First-principles data

| Compound | Space group | System | Theory | Result |
|---|---|---|---|---|
| pyrite-type platinum diphosphide | - | - | r²SCAN, of the electrons alone, at long wavelengths | refractive index 4.150; birefringence 0.000 |
| MoNiB2 | Pnma | (102) surface, no spin | r²SCAN | surface energy 2.95 J/m2 |